Simulation summary

Q: What does RPBE give for a single Ni adatom at an A step (with a square microfacet) of Hf(0001) (remark: the same calculation in r2SCAN+rVV10 missed its lab check on barriers; the program warned about an electronic state; the slab's magnetism may be an artefact)?
A: The E_a for hopping on the upper terrace is 0.289 eV, the step-edge diffusion barrier (hopping along the step's foot) is 0.585 eV, the Ehrlich–Schwoebel barrier for hopping (step-descent saddle energy minus terrace saddle energy) is 0.897 eV and the Schwoebel barrier for exchange at the step edge (descent saddle less terrace saddle) is 0.616 eV.